Compound & Space group & lab value & Functional & Remark & Pugh's ductility index (B/G) & Longitudinal wave speed c_L [km/s] & Sound velocity v_T (shear mode) [km/s] & Debye sound velocity v_D [km/s] & Debye temperature θ_D [K] & Minimum lattice thermal conductivity [W m⁻¹ K⁻¹] \\
\hline
HTeO3 & No. 33 & - & r²SCAN+rVV10 & - & 1.40 & 4.33 & 2.62 & 2.89 & 383 & 1.1 \\
Ca2AuZn & P21/m & - & r2SCAN & metallic, and in good metals electrons carry most of the heat & 2.59 & 3.43 & 1.73 & 1.94 & 196 & 0.44 \\
GaCoFeTa & No. 216 & - & r2SCAN & metallic, and in good metals electrons carry most of the heat & 1.77 & 5.42 & 3.08 & 3.42 & 433 & 1.2 \\
Ca2Se3O8 & No. 2 & - & r2SCAN & - & 1.70 & 4.34 & 2.49 & 2.76 & 333 & 0.85 \\
Ba2Au4Ge3As & P-4m2 & - & r2SCAN & metallic, and in good metals electrons carry most of the heat & 2.71 & 3.38 & 1.68 & 1.89 & 198 & 0.47 \\
AgPd4Sr2Ge3 & No. 115 & - & r2SCAN & metallic, and in good metals electrons carry most of the heat & 4.22 & 3.99 & 1.69 & 1.91 & 209 & 0.55 \\
CuSrP & No. 194 & - & r2SCAN & - & 1.39 & 5.39 & 3.27 & 3.61 & 392 & 0.88 \\
WC-type HfS & P-6m2 & - & r2SCAN & metallic, and in good metals electrons carry most of the heat & 1.58 & 5.37 & 3.15 & 3.49 & 403 & 0.98 \\
antipolar orthorhombic ZrO2 & - & ZrO2 (phase not stated): longitudinal speed of sound 7020 m/s (ceramic, sample density 5.70 g/cm3), transverse speed of sound 3660 m/s (ceramic, sample density 5.70 g/cm3) & r2SCAN & - & 2.01 & 7.87 & 4.31 & 4.80 & 637 & 1.8 \\
LaSn4 & Imma & - & r2SCAN & metallic, and in good metals electrons carry most of the heat & 2.65 & 3.37 & 1.69 & 1.90 & 186 & 0.41 \\
Sr4AlNbO8 & P21/c & - & r2SCAN & - & 1.98 & 5.80 & 3.18 & 3.55 & 433 & 1.1 \\
Cr2InSe4 & No. 227 & - & r2SCAN & metallic, and in good metals electrons carry most of the heat & 3.35 & 4.18 & 1.93 & 2.18 & 227 & 0.55 \\
Ir5Nb & No. 65 & - & r2SCAN & metallic, and in good metals electrons carry most of the heat & 1.64 & 5.60 & 3.25 & 3.60 & 438 & 1.1 \\
Sc6As2TeS3 & No. 12 & - & r2SCAN & metallic, and in good metals electrons carry most of the heat & 1.54 & 6.13 & 3.62 & 4.01 & 441 & 1.0 \\
Sn2Na6S7 & No. 15 & - & r2SCAN & - & 2.50 & 3.76 & 1.92 & 2.15 & 220 & 0.50 \\
CrVAs4 & No. 8 & - & r2SCAN & metallic, and in good metals electrons carry most of the heat & 1.15 & 5.45 & 3.46 & 3.80 & 448 & 1.1 \\